At the PBE level, Tm$_3$Co$_4$Ni$_3$B$_2$ (space group R3m) shows a B$_0$ of 153 GPa. According to r²SCAN, LiPd$_6$B (space group R$\bar{3}$) has a B$_0$ of 144 GPa.